When a (111)-oriented NiPtSi2 surface (Pmn21, no. 31) (spin-restricted) is calculated with DFT (r2SCAN), the surface energy is 1.5 J/m2.
We ran DFT (r2SCAN) on the (10-12) surface of Zr2Mo3C5 (P-6m2) and found that its surface energy is 2.6 J/m2.
We ran DFT (r2SCAN) on a (100)-oriented CuZn2Al surface (Pmm2, no. 25) and found that its surface energy is 0.8 J/m2.
We ran DFT (r2SCAN) on the (321) surface of CsAu4Sb12 (Im-3) and found that its surface energy is 0.3 J/m2.
When a (011)-oriented La12AuTa3O28 surface (P2/m, no. 10) is calculated with DFT (r2SCAN) (remark: may be polar), the surface energy is 1.0 J/m2.
We ran DFT (r2SCAN) on a (101)-oriented CaB2C2 surface (P4/mbm, no. 127) and found that its surface energy is 1.5 J/m2.
We ran DFT (r2SCAN) on a (100)-oriented half-Heusler NbRuSb surface and found that its surface energy is 2.2 J/m2.
We ran DFT (r2SCAN) on a (100)-oriented Lu12Zr11PO41N surface (Cm, no. 8) (remark: perhaps lowered by a distortion) and found that its surface energy is 1.4 J/m2.
When a (10-4)-oriented ZnGaAl2SiN5 surface (P21, no. 4) is calculated with DFT (r2SCAN), the surface energy is 2.2 J/m2.
When the (10-12) surface of WMo2Fe3Ge3 (P3m1) (no spin) is calculated with DFT (r2SCAN) (remark: may be polar), the surface energy is 2.8 J/m2.
We ran DFT (r2SCAN) on the (110) surface of Ba4Al6O12Te (I-43m) (remark: may be polar) and found that its surface energy is 1.2 J/m2.
We ran DFT (r2SCAN) on the (001) surface of HfTi2N3 (I4/mmm) and found that its surface energy is 1.5 J/m2.
When the (11-1) surface of Cd11Zn4AlPTe15 (Cm) is calculated with DFT (r2SCAN), the surface energy is 0.3 J/m2.
We ran DFT (r2SCAN) on a (201)-oriented TiTa2 surface (P42/mnm, no. 136) and found that its surface energy is 2.5 J/m2.
We ran DFT (r2SCAN) on a (0001)-oriented Ta9In3N4 surface (P63/mcm, no. 193) and found that its surface energy is 0.8 J/m2.
We ran DFT (r2SCAN) on the (11-1) surface of HfSi2O6 (C2/c) and found that its surface energy is 1.1 J/m2.